{"formula": "PtAl₂", "sg": "#225", "case": "iodine interstitial migration, I substituting for Pt and displacing it when at rest, top saddle along the 3D diffusion path, I bonded to 4 Pt and 4 Al, host Al shifted off ideal lattice positions", "xc": "r2SCAN", "shortest iodine-platinum distance [Å]": 2.62, "shortest iodine-aluminum distance [Å]": 3.06, "I offset from the closest perfect-lattice Al position (a vacancy) [Å]": 1.55, "jump length λ of the iodine atom [Å]": 1.63}
{"formula": "O-site F dopant in a-InGaZnO₄ (3 K/ps quench)", "case": "averaged across sites", "xc": "r2SCAN + transition-state theory", "remark": "a learned potential made the glass; not checked against measurements; a lower hop is often missed; one hop doesn't show how mobile it is", "log10 of the lowest-barrier hop rate per second, charge +1, F moving to another site, at 100 °C": -8.3, "log10 of the lowest-barrier hop rate per second, charge +1, F moving to another site, at 250 °C": -2.1, "log10 of the lowest-barrier hop rate per second, charge +1, F moving to another site, at 400 °C": 1.4}
{"formula": "(101) surface of α-cristobalite SiO₂ with 4.9 Q³ silanols/nm²", "case": "band of the bend of OH bonded to Si (mixed with the Si-O stretch of OH bonded to Hf and Si; motion of the slab's own bonds; one mode per cell) at the reacting site after the step O-Hf(OMe)3* + H2S → O-Hf(OMe)2(SH)* + MeOH (earlier: Hf(OMe)4 monomer binds at O-H and loses OMe as MeOH), simulation cell of 1.6 nm²", "xc": "r2SCAN+rVV10", "remark": "such values missed their lab check in r2SCAN+rVV10; the product may have lower forms; less sure, as it couples to atoms that were held", "harmonic vibrational wavenumber ν̃ [cm-1]": 850}
{"formula": "aqueous cleavage of the Zn-O bond of Zn(OH)(H2O)2-OGa(OH)2(H2O) (a cluster model of an oxide of In, Ga, Zn or Sn, such as IGZO or ITO) by H2O2 (keeping its O-O bond)", "case": "3 additional explicit water molecules, 1 M etchant, pathway in which the metal first binds the incoming group", "xc": "r2SCAN-D4/SMD//B3LYP-D4", "remark": "this method missed its lab check; includes the metal's uptake of water; the metal may hold too few waters; forms with a further bridge, which can be much lower, were left out", "Gibbs energy change ΔG for forming the prereaction complex from the separated reactants at 25 °C [kJ mol⁻¹]": -18.9, "G(product complex) − G(separated reactants) at 25 °C [kJ mol⁻¹]": -4.3}